Q: What does r2SCAN-D4//ωB97X-D3(BJ) give for the gas-phase dissociative electron attachment e⁻ + Mo(cod)(CO) → Mo(cod)⁻ + CO (cod: 1,5-cyclooctadiene) (remark: not checked against measurements; a ground state's spin is unsure)?
A: The thermodynamic threshold energy at 0 K is 1.14 eV.

Q: What does ωB97M-V//ωB97X-D3(BJ) give for ion-pair production in the gas phase (e + ZrOBr → ZrO⁺ + Br⁻ + e) (remark: not checked against measurements)?
A: The thermodynamic threshold energy at 0 K is 7.53 eV.